Computed values

PbGe4O9 (C2), +2.4% uniaxial strain along [100] / r²SCAN / longest distance from Ge to its first shell of neighbours: 1.948 Å / mean transverse strain: -0.675 %
TeBr (C2/m), +2.25% shear strain between [010] and [100] / HSE06@PBE / computed band gap: 1.39 eV
Al3RhCa4 (Pmm2) / SevenNet-l3i5 (machine-learned potential) / shear modulus (Hill average): 15.62 GPa / Young's modulus (Hill average): 41.15 GPa / Poisson's ratio (Hill average): 0.317 / longitudinal speed of sound in a polycrystal: 4.699 km/s / transverse speed of sound in a polycrystal: 2.431 km/s / elastic Debye temperature: 270.0 K
scheelite-type MoCaO4 (I4_1/a) / rMS-RPBEl / electron effective mass: 2.63 m_e